Computed values

Formula	Case	Method	Remark	Strain-induced change in formation energy of the defect in charge state +2 with the Fermi level at the valence band maximum, most favourable orientation, (001) biaxial strain of -2% [meV]	Strain-induced change in formation energy of the defect in charge state +2 with the Fermi level at the valence band maximum, most favourable orientation, (001) biaxial strain of +2% [meV]	Formation energy at -1% strain under [110] uniaxial stress relative to the unstrained crystal, charge state +2, energetically most favourable orientation, Fermi level at the valence band maximum [meV]
elemental silicon	antimony on a lattice site next to hydrogen in an interstitial position, in its lowest form at each charge	HSE06	the pair may not be bound; a charge isn't stable at this strain	506	8	208